Computed values

PBEsol on rescaled r²SCAN geometries gives the V_Ta–Cl complex in Ta₂C (space group No. 164) (remark: not checked against measurements; the lowest interstitial has a host atom off its site, which may take a high barrier to reach; in the undisturbed crystal it would dissolve less, bind to vacancies more strongly and perhaps move faster) a log₁₀ cv for 50% Cl trapping at 100 °C (cv in vacancies per host atom) of -74.8, a log₁₀ cv for 50% Cl trapping at 400 °C (cv in vacancies per host atom) of -41.4 and a log₁₀ cv for 50% Cl trapping at 800 °C (cv in vacancies per host atom) of -25.8.

RPBE on rescaled r²SCAN geometries predicts that Cl bound to a monovacancy in Ag (space group No. 225) (remark: not checked against measurements) has a log₁₀ cv for 50% Cl trapping at 100 °C (cv in vacancies per host atom) of -32.7, a log₁₀ cv for 50% Cl trapping at 400 °C (cv in vacancies per host atom) of -18.5 and a log₁₀ cv for 50% Cl trapping at 800 °C (cv in vacancies per host atom) of -12.0.

RPBE on rescaled r²SCAN geometries predicts that Cl trapped at a vacancy of Mo in Mo3Si (space group Pm-3n) (remark: not checked against measurements) has a log₁₀ cv for 50% Cl trapping at 100 °C (cv in vacancies per host atom) of -74.8, a log₁₀ cv for 50% Cl trapping at 400 °C (cv in vacancies per host atom) of -41.7 and a log₁₀ cv for 50% Cl trapping at 800 °C (cv in vacancies per host atom) of -26.4.

r²SCAN+rVV10 on rescaled r²SCAN geometries gives the V_Nb–Cl complex in NbB₂ (space group No. 191) (remark: not checked against measurements; the real crystal is probably full of vacancies, unlike this ideal one; the small cell strains the interstitial, raising its energy) a log₁₀ cv for 50% Cl trapping at 100 °C (cv in vacancies per host atom) of -71.3, a log₁₀ cv for 50% Cl trapping at 400 °C (cv in vacancies per host atom) of -40.1 and a log₁₀ cv for 50% Cl trapping at 800 °C (cv in vacancies per host atom) of -25.6.